homogeneous gas reaction in which SnH₃(CH₃) and AlH₃ swap ligands to yield SnH₄ and AlH₂(CH₃) by CCSD(T)//ωB97X-D3(BJ) (remark: not checked against measurements) -> 298 K reaction enthalpy -16.3 kJ/mol
TiO₂ (anatase, 16 f.u.) with Ti partially replaced by 1 In and 1 Ta, lowest-energy ordering found, zero-stress cell, space group Pm, a and b of the ideal anatase cell chosen so that a ≤ b, single domain at 0 K under fixed strain by r²SCAN+rVV10 with PBEsol's Born charges and ε∞ (remark: this method missed its lab check; functionals disagree on whether it's polar) -> dielectric constant along b between fields of ±1 MV/cm 63.0, induced dielectric polarization P_ind (E ∥ b, 1 MV/cm) 5.49 μC/cm², energy-storage density W at E = 1 MV/cm (E ∥ b) 2.69 J/cm³
beta-Si₃N₄, complex formed by a germanium substitutional on silicon and a hafnium substitutional on silicon, spin state with total moment 1 μB for defect charge -1 and 0 μB for defect charge -2, metastable form of the defect at charge -2 by hybrid DFT (HSE06) (remark: one charge is never the lowest (negative U); such energies were too low in their lab check) -> Franck-Condon photoionization energy for electron release from charge -2 2.31 eV, vertical emission energy for radiative hole capture at charge state -2 3.46 eV
monoclinic HfO₂ in P2₁/c, No. 14, complex formed by a fluorine substitutional on oxygen and a lutetium substitutional on hafnium, charge +1, spin 1/2, on the O site with 3 Hf at a mean 2.08 Å, about C1 symmetry, nucleus: Hf with 7 O at 2.06 to 2.18 Å, 2.13 Å from the atom with the most spin by r²SCAN on HSE06 geometries (remark: the isotropic part lacks core polarization) -> ¹⁷⁷Hf isotropic hyperfine parameter a_iso -19.2 MHz, axial part (A∥ − A_iso)/2 of the ¹⁷⁷Hf hyperfine tensor 0.71 MHz
a-InGaZnO₄, nearest metal to an H on metal at an O vacancy holding one H (charge -1; with two electrons trapped on metals) by r²SCAN ΔSCF (remark: not checked against measurements; a learned potential made the glass; without the cell's charged background, about 0.2 eV higher per unit of positive charge; most sites may ionize in a larger cell; some sites include a lasting rearrangement of the glass; most sites are probably less stable than at charge +1) -> ΔEB(In 3d) relative to the In average in the defect-free film (mean of 16 sites where the atom is In) -0.18 eV, In 3d binding energy minus its mean value in the defect-free film (minimum over 16 In sites) -0.60 eV, In 3d core-level binding energy shift relative to the In average in the defect-free film (maximum over 16 sites where the atom is In) 0.34 eV, In 3d core-level binding energy shift relative to the In average in the defect-free film, averaged over the 7 sites bonded to 4 O and 1 H -0.14 eV, In 3d core-level binding energy shift relative to the In average in the defect-free film, averaged over the 7 sites bonded to 5 O and 1 H -0.27 eV
amorphous In-Zn oxide (In:Zn = 1:2), O atom (bonded to 2 In and 2 Zn; 3.70 Å from the defect) at an O vacancy with one H 4.2 Å away (charge -1; as H on metal; the missing O was bonded to 2 In and 2 Zn; the metals nearest to the vacant site are In at 1.6 Å, Zn at 2.0 Å, Zn at 2.5 Å, In at 3.1 Å and Zn at 3.3 Å) by HSE06 on r²SCAN geometries (remark: such values missed their lab check; a learned potential made the glass; it may ionize in a larger cell; metals trap two of the electrons, and in HSE06 such forms are almost never as stable as charge +1) -> nuclear quadrupole coupling constant C_Q of ¹⁷O 2.21 MHz
the reaction SiH4* → SiH3* + H* on Ni/Si-terminated NiSi(111) precovered with 0.6 iPr-dad per nm², 1.54 nm² cell, iPr-dad: 1,4-diisopropyl-1,4-diazabutadiene by harmonic transition-state theory on optB88-vdW//rev-vdW-DF2 (remark: the same calculation in rev-vdW-DF2 missed its lab check on clean surfaces' barriers) -> log10 kf(200 °C) in s⁻¹ 7.4, log10 kf(300 °C) in s⁻¹ 7.9, log10 kf(400 °C) in s⁻¹ 8.3, log10 of the site-normalized backward rate constant in s⁻¹ at unit coverages, 300 °C -1.3, log10 of the reactive sticking probability at 300 °C, assuming no blocking by the layer -2.9
amorphous oxide with a metal composition of In:Ga:Zn = 3:1:2, O atom (bonded to 1 In and 2 Zn; 3.50 Å from the defect) at an O vacancy (charge 0; the missing O was bonded to 3 In and 1 Ga; nearest metals In at 1.9 Å, In at 2.1 Å, In at 2.3 Å, Ga at 2.9 Å and Zn at 3.3 Å) by LAK on r²SCAN geometries (remark: such values missed their lab check; a learned potential made the glass) -> nuclear quadrupole coupling constant C_Q of ¹⁷O 3.96 MHz
reaction C6H6* → cyclo[CCHCHCHCHCH]* + H* on Si-terminated Mo3Si(110) precovered with 17.7 Si per nm², periodic surface cell of 1.35 square nanometres by RPBE//rev-vdW-DF2 (remark: the search may have missed a lower arrangement of the layer) -> apparent activation barrier, referenced to the gas-phase reactant 1.22 eV, TS energy shift, covered minus clean surface, gas-referenced -0.08 eV
amorphous In-Ga-O with In:Ga = 1:2, O atom (bonded to 1 In and 2 Ga; 2.35 Å from the defect) at an O vacancy holding two H (charge 0; as two H on metals; the missing O was bonded to 1 In and 2 Ga; nearest metals Ga at 2.0 Å, Ga at 2.2 Å, In at 2.3 Å, Ga at 2.8 Å and Ga at 3.5 Å) by DFT (r2SCAN) (remark: not checked against measurements; a learned potential made the glass; with the core hole its sign may differ) -> O 1s binding energy shift in the initial-state approximation, relative to the O mean in the pristine film -0.50 eV, ΔEB(O 1s, initial state) with respect to the same site in the defect-free cell 0.05 eV
a free-standing (111) film of 6 cation layers cut from polar orthorhombic (Pca21) Hf0.5Zr0.5O2, polar axis c, Hf and Zr in alternate planes, 1×2 cell, with 2 × (OH⁻ added on the positive face and H⁺ added on the negative face), doped with 2 Y for Hf and 1 O vacancy per 91 Å² cell, dopants in the outermost cation layer at the polarization's positive face by LDA on r²SCAN+rVV10 geometries (remark: not checked against measurements; includes a lasting rearrangement of the host) -> dopant formation energy with bixbyite Y₂O₃ as source and monoclinic HfO₂ as sink -1.158 eV per Y
reaction Cu(hfac)2* → Cu(hfac)* + hfac* on Al/Cu-terminated θ-CuAl2(101), hfac: hexafluoroacetylacetonate by rev-vdW-DF2 (remark: this method puts whole depositions too far uphill; a bond is so stretched that an adsorbate may be little more than its pieces; the surface itself rearranges) -> reaction energy relative to isolated adsorbed species, without coadsorbate interactions -1.54 eV
amorphous In-Zn-O with In:Zn = 5:1, 12 O atoms (those within 4 Å of the defect) at an O vacancy (charge 0; the missing O was bonded to 2 In and 1 Zn; nearest metals Zn at 1.7 Å, In at 2.1 Å, In at 2.5 Å, Zn at 2.7 Å and In at 3.0 Å) by DFT (r2SCAN) (remark: not checked against measurements; a learned potential made the glass; it may ionize in a larger cell) -> average defect-induced change in the initial-state O 1s binding energy of the same atoms 0.18 eV
4H-SiC in P63mc, Ca on Si's site, 4H polytype, charge +1, spin 3/2, on the quasi-cubic site of Si, about Cs symmetry, nucleus: Ca with 5 C at 2.24 to 2.98 Å, part of the defect, 2.25 Å from the atom with the most spin by r²SCAN on HSE06 geometries (remark: a state with opposed spins is lower; the ground state is unsure) -> CQ(⁴³Ca) -0.65 MHz, spin density integrated over the atom's Voronoi cell 0.225 electrons
α-quartz SiO₂ in P3₂21, No. 154, complex formed by a carbon substitutional on oxygen and a hafnium substitutional on silicon, lowest-energy structure taken separately for each charge by hybrid DFT (HSE06) (remark: the pair may not be bound; not checked against measurements) -> V_rel (q = 0) 33.1 Å³
zinc-blende InP in F4̄3m, No. 216, complex formed by antisite phosphorus on the indium sublattice and antisite phosphorus on the indium sublattice, charge +2, Cs symmetry, local vibrational mode: the 8th highest of 12 found about its light atoms, in a phonon gap by DFT (r2SCAN) (remark: the defect has a further local mode, which wasn't calculated; further local modes may be missing; may depend on the cell's size and k-points) -> mode localisation by kinetic energy fraction on the more weakly participating of 2 P neighbours 2.28 Å from the defect's P 0.05, E_kin(atom)/E_kin(mode) for P at 2.29 Å from the defect's P (higher ratio of 2 such atoms) 0.03, mode localisation by kinetic energy fraction on the more weakly participating of 2 P neighbours 2.29 Å from the defect's P 0.03
gaseous MoBr2(CO)2, name: dibromodicarbonylmolybdenum by binary-encounter-Bethe (BEB) theory on G0W0 levels//ωB97X-D3(BJ) (remark: not checked against measurements) -> electron-impact total ionization cross section (TICS) at 10 eV 0.301 Å², electron-impact total ionization cross section (TICS) at 12 eV 1.35 Å², electron-impact total ionization cross section (TICS) at 15 eV 4.12 Å², electron-impact total ionization cross section (TICS) at 20 eV 8.46 Å², electron-impact total ionization cross section (TICS) at 30 eV 14.4 Å², electron-impact total ionization cross section (TICS) at 50 eV 18.8 Å²
hexagonal La₂O₃, tin substitutional on lanthanum, spin state with total moment 0 μB for defect charge +1 and 1 μB for defect charge 0, metastable form of the defect at charge +1 by HSE06 + one-dimensional multiphonon theory (remark: one charge is never the lowest (negative U); the host also self-traps holes; such values missed their lab check badly, and real capture can be far faster) -> direct nonradiative multiphonon hole capture cross section at T = 300 K, initial charge state 0 8.5e-21 cm², direct nonradiative multiphonon hole capture cross section at T = 150 K, initial charge state 0 4e-22 cm², direct nonradiative multiphonon hole capture cross section at T = 450 K, initial charge state 0 1.3e-19 cm², Cp (300 K, direct multiphonon capture, defect charge q = 0 before capture) 6.6e-14 cm³/s, local Arrhenius activation energy of the cross-section for capturing a hole at charge 0, near 300 K 0.16 eV
clean Ru(0001), C atom (bonded to N and 3 C; one of 2 alike) of intact adsorbed SiH2(NHtBu)2, 0.63 nm⁻² coverage by r²SCAN+rVV10 (remark: at best metastable, as a reacted form is lower) -> r(C-N) 1.46 Å, minimum C–C bond length 1.53 Å, longest C–C bond length 1.54 Å, height z (z = 0 at the top heavy atom of the adsorbate-free surface) 4.0 Å
amorphous Ga-Zn-O with Ga:Zn = 1:1, O atom (bonded to 1 Ga and 2 Zn; 3.25 Å from the defect) at an O vacancy (charge +2; the missing O was bonded to 3 Ga; nearest metals Ga at 1.8 Å, Ga at 1.8 Å, Ga at 2.3 Å, Zn at 3.3 Å and Zn at 3.4 Å) by LAK on r²SCAN geometries (remark: such values missed their lab check; a learned potential made the glass; includes a lasting rearrangement of the glass) -> nuclear quadrupole coupling constant C_Q of ¹⁷O 5.04 MHz
rock-salt PbSe in Fm3̄m, No. 225, silver interstitial by DD-RSH-CAM + a hydrogenic model with r²SCAN's band mass (remark: a lower state may be missing; spin-orbit coupling matters here, and is left out; less sure for a partly filled d or f shell; this method missed its lab check) -> ε(+1/0) − Ev 0.54 eV, Ec − ε(+1/0) 0.00 eV
luzonite AlGa₃As₄, calcium substitutional on gallium, ordered alloy by r²SCAN with HSE06 band edges (remark: this method missed its lab check on levels) -> zero-phonon line energy E_ZPL for capture of an electron by the defect with charge 0 1.45 eV
the aqueous cleavage of the Si-N bond of Si(NH2)2F-NHSiH3 (a cluster model of silicon nitride) by H3PO4, 6 further explicit waters, etchant at 1 mol/L, associative path by ωB97M-V/C-PCM//B3LYP-D4 (remark: this method missed its lab check; in ωB97M-V/SMD it lies below a neighboring minimum, so is no barrier from that side) -> ΔG (separated reactants → TS5, H transfer, T = 25 °C) -35.3 kJ/mol
anatase TiO2 in I41/amd, Co on Ti's site, charge +2, spin 3/2, about C1 symmetry, nucleus: Ti with 6 O at 1.86 to 2.32 Å, 3.13 Å from the atom with the most spin by DD-PBE0 on HSE06 geometries (remark: a lower, rearranged state exists) -> spin density integrated over the atom's Voronoi cell -0.015 electrons
silicon-doped AlAs (F-43m) with a dopant concentration of 6.8×10²⁰ atoms/cm³ (3.12% of the aluminum replaced), neutral dopants in a periodic supercell, undoped r2SCAN lattice parameters, without SOC by TASK on r²SCAN geometries (remark: not checked against measurements) -> carrier group velocity at the Fermi surface divided by that of the pristine host band, corrected for the array's zone folding 0.87, band-unfolding weight on the Fermi surface 81 %, fraction of the band's weight on silicon at the Fermi surface 12 %, site-projected band weight at the Fermi surface (replaced atom, before doping) 1.7 %
interstitial Mo solute atom in hydrogen-containing amorphous silicon nitride (SiN:H, 20% H), charge state 0, averaged over the lowest-energy site in each cell by DFT (r2SCAN) (remark: not checked against measurements; the glass is a bond-switching model; the glass settled further in some cells) -> solution energy relative to bulk Mo 2.45 eV, E_sol vs. isolated Mo atom -3.16 eV
Al in Fm3̄m, No. 225, random substitution of aluminum by copper, concentration of 25.0 per 100 host sites, no thermal vibrations, isotropic average by PBEsol + Kubo-Greenwood -> electrical resistivity in the T → 0 limit 14.1 μΩ cm, concentration-normalised residual resistivity of the defects 0.56 μΩ cm per % of sites
CH3CH2O adsorbed on Rh(111) precovered with 1.3 hfac per nm², 1.57 nm² cell, hfac: hexafluoroacetylacetonate by rev-vdW-DF2 (remark: this method missed its lab check on clean surfaces) -> formation energy (gas-phase references: CH₄, H₂O, H₂) 0.96 eV
AlIn₃As₄ in P4̄3m, No. 215, argon interstitial, ordered alloy by r²SCAN+rVV10 with HSE06 band edges (remark: the carriers may be the host's own; a charge may not be stable; a lower state may be missing; spin-orbit coupling matters here, and is left out) -> ε(+2/0) − Ev 0.19 eV, Ec − ε(+2/0) 0.85 eV
α-Al₂O₃, complex formed by a hafnium substitutional on aluminum and a native oxygen interstitial, charge -1, atom: O with 3 Al at 1.87 to 2.01 Å, 1 Hf at 1.98 Å and 4 O at 2.14 to 2.42 Å, part of the defect by r²SCAN ΔSCF (remark: such values missed their lab check) -> EB(O 1s) − EB(O 1s, perfect crystal) -1.86 eV, initial-state O 1s binding-energy shift with respect to the pristine crystal -1.56 eV, screening contribution to the O 1s binding-energy shift with respect to the pristine crystal -0.30 eV
the gas-phase dissociative electron attachment e⁻ + SeMe(NiPr2) → Se(NiPr2) + CH3⁻ by B2GP-PLYP-D3(BJ)//ωB97X-D3(BJ) (remark: not checked against measurements) -> Eth (thermochemical, 0 K) 2.06 eV
chd adsorbed on Ir(111) precovered with 6.8 Cl per nm², 1.03 nm² cell, chd: 1,3-cyclohexadiene by rev-vdW-DF2 -> minimum adsorbate–surface C–Ir distance 2.14 Å, length of the longest C-C bond within the adsorbed species 1.53 Å